Computed values

Task: estimate the MPB, on r²SCAN+rVV10 with the gap of HSE06 result for Cd5Al2Te8 in I-4m2, #119.
Answer: shortest wavelength at which a waveguide's dispersion is anomalous 849 nm

Task: estimate the MPB, on r²SCAN+rVV10 with the gap of HSE06 result for Al5Sb3Te3 in Pmm2, #25 (remark: the shortest wavelength that was tried).
Answer: shortest wavelength at which a waveguide's dispersion is anomalous 920 nm

Q: What does MPB, on r²SCAN with the gap of HSE06 give for Pb3TiO5 in Pmmn, #59?
A: The shortest wavelength at which a waveguide's dispersion is anomalous is 715 nm.

Q: What does MPB, on r²SCAN with the gap of HSE06 give for Sr6Nb2O11 in P1, #1?
A: The shortest wavelength at which a waveguide's dispersion is anomalous is 642 nm.

Task: estimate the MPB, on r²SCAN with the gap of HSE06 result for CaNb2O4 in Pbcm, #57.
Answer: shortest wavelength at which a waveguide's dispersion is anomalous 777 nm

Q: What does MPB, on r²SCAN with the gap of HSE06 give for ottemannite Sn2S3 in Pnma?
A: The shortest wavelength at which a waveguide's dispersion is anomalous is 1306 nm.

Task: estimate the MPB, on r²SCAN with the gap of HSE06 result for MgB9N in R-3m, #166.
Answer: shortest wavelength at which a waveguide's dispersion is anomalous 609 nm

Q: What does MPB, on r²SCAN with the gap of G0W0@r²SCAN give for weberite-type Y3TaO7 in C222_1, #20 (gap: G0W0)?
A: The shortest wavelength at which a waveguide's dispersion is anomalous is 543 nm.